crystal	symmetry	case	method	remark	ΔE$_f$ [eV/atom]
Sr2CoSbO6	I4/m	-	HSE06	not the ground state; doubtful: it includes the strain energy of another functional's geometry	-2.09
MgB2GeO6	R-3	-	r2SCAN+rVV10	doubtful: it includes the strain energy of another functional's geometry	-2.58
NiFeNb	Pma2	-	PBEsol	-	-0.20
Ta$_2$SiC	P6$_3$/mmc	-	r2SCAN	-	-0.58
Mg3CdTi4N8	P1	-	r2SCAN	-	-1.37
TiCo4Ir	F-43m	-	r2SCAN	doubtful	-0.27
Zn$_4$AgLi$_3$Pd$_4$Ba$_4$	R3m	-	AM05	doubtful: it includes the strain energy of another functional's geometry	-0.34
Ga$_3$V$_2$	P-1	-	RPA@r2SCAN	-	-0.20
Ag4AuSnSb2	P-4m2	-	HSE06	doubtful: it includes the strain energy of another functional's geometry	0.05
Au$_7$Si	Fm-3m	-	PBEsol	-	0.06
Zn$_2$AgSc	Fm-3m	-	SevenNet-l3i5 (machine-learned potential)	-	-0.30
PdK$_4$P$_2$	R-3m	-	PBEsol	-	-0.26
C$_4$HN$_5$	P2$_1$/c	-	PBEsol+D3(BJ)	doubtful: it includes the strain energy of another functional's geometry	0.31
Al$_2$In$_4$Y$_3$	C2/m	-	HSE06	-	-0.53
Zr$_4$AgC$_2$Bi	P-6m2	-	SOGGA	doubtful: it includes the strain energy of another functional's geometry	-0.61
Co2Pt5Pd3Si5	R3m	-	r2SCAN	-	-0.20
SnCl$_3$Br	Pmn2$_1$	-	rev-vdW-DF2	-	-1.01
carbon tetrachloride	Fdd2	-	rev-vdW-DF2	-	-0.28
BiLi$_3$O$_4$	I4/mmm	-	r2SCAN	-	-1.71
Ni$_7$Nb$_2$	C2/m	-	PET-OMat-S (machine-learned potential)	-	-0.26
Ta$_6$C$_3$N	R3	-	PET-MAD-S 1.6 (machine-learned potential)	-	-0.81
SnTiO3	Amm2	-	LDA	doubtful: it includes the strain energy of another functional's geometry	-2.52
Li2MgCdAs2	P-4m2	-	MACE-MPA-0+D3(BJ) (machine-learned potential)	-	-0.61
SnKS$_2$	R-3m	-	PBEsol	-	-0.75
TiCrH$_5$	Immm	-	PBEsol	-	0.17
F6 Li1 P1 Rb2	Fm-3m, #225	-	PBEsol	-	-2.49
Ga$_2$Pt$_4$ZrMg	Amm2	-	optPBE-vdW	doubtful: it includes the strain energy of another functional's geometry	-0.82
ordered Mg$_{0.2}$Cd$_{0.6}$Zn$_{0.2}$S$_{0.6}$Se$_{0.4}$	P1	P1 order with 47% unlike pairs	WC	doubtful: it includes the strain energy of another functional's geometry	-0.78
CoBaNaH$_6$	F-43m	-	r2SCAN-L	-	-0.46
In2GaAlSb4	Amm2	-	SCAN	doubtful: it includes the strain energy of another functional's geometry	-0.17
FeCo4Pd	P6/mmm	-	HSE06	doubtful: it includes the strain energy of another functional's geometry	-0.13
CaMg2S3	C2/c	-	PBEsol	-	-1.71